AlGaHgSe3Te (No. 1) was studied in r2SCAN, where its ΔHf equals -0.64 eV per atom.